Computed values

Q: What does PET-MAD-S 1.6 (machine-learned potential) give for tetragonal scandium platinum silicide (ScPt5Si) (P4/mmm)?
A: The single-crystal elastic constant C44 is 69.34 GPa, the νH is 0.313, the isotropic aggregate VP is 4.281 km s⁻¹, the polycrystalline transverse sound velocity is 2.233 km s⁻¹ and the Debye characteristic temperature from elastic data is 297.2 K.

Q: What does SevenNet-0 (machine-learned potential) give for rhombohedral scandium indium oxide (Sc2InO) (R-3m) (remark: doubtful: it relaxed to a cell whose proportions differ from the given one's by over 8%)?
A: The single-crystal elastic constant C44 is 39.69 GPa, the νH is 0.384, the isotropic aggregate VP is 5.103 km s⁻¹, the polycrystalline transverse sound velocity is 2.218 km s⁻¹ and the Debye characteristic temperature from elastic data is 291.6 K.

Q: What does PET-OMAD-S (machine-learned potential) give for rhombohedral ordered HgS0.75Te0.25 (R3m)?
A: The single-crystal elastic constant C44 is 10.35 GPa, the νH is 0.387, the isotropic aggregate VP is 2.964 km s⁻¹, the polycrystalline transverse sound velocity is 1.271 km s⁻¹ and the Debye characteristic temperature from elastic data is 141.8 K.

Q: What does SevenNet-0 (machine-learned potential) give for hexagonal Ni-In-Sn compound Ni3In2Sn (P6/mmm)?
A: The single-crystal elastic constant C44 is 22.93 GPa, the νH is 0.393, the isotropic aggregate VP is 4.212 km s⁻¹, the polycrystalline transverse sound velocity is 1.766 km s⁻¹ and the Debye characteristic temperature from elastic data is 228.9 K.

Task: estimate the SevenNet-0 (machine-learned potential) result for LiSr2AuO4 (P4/mmm).
Answer: single-crystal elastic constant C44 29.84 GPa, νH 0.279, isotropic aggregate VP 4.725 km s⁻¹, polycrystalline transverse sound velocity 2.616 km s⁻¹ and Debye characteristic temperature from elastic data 356.4 K

Task: estimate the r²SCAN result for cubic Ni-Ga-Sn compound NiGaSn (F-43m).
Answer: single-crystal elastic constant C44 45.22 GPa, νH 0.317, isotropic aggregate VP 4.574 km s⁻¹, polycrystalline transverse sound velocity 2.368 km s⁻¹ and Debye characteristic temperature from elastic data 305.7 K

Task: estimate the PET-MAD-S 1.6 (machine-learned potential) result for TiHfCAs (P63mc).
Answer: single-crystal elastic constant C44 157.1 GPa, νH 0.183, isotropic aggregate VP 6.068 km s⁻¹, polycrystalline transverse sound velocity 3.780 km s⁻¹ and Debye characteristic temperature from elastic data 508.2 K

Q: What does PET-MAD-S 1.6 (machine-learned potential) give for trigonal Ti-Mo-Al compound Ti3MoAl2 (P-3m1)?
A: The single-crystal elastic constant C44 is 58.32 GPa, the νH is 0.294, the isotropic aggregate VP is 6.482 km s⁻¹, the polycrystalline transverse sound velocity is 3.504 km s⁻¹ and the Debye characteristic temperature from elastic data is 462.8 K.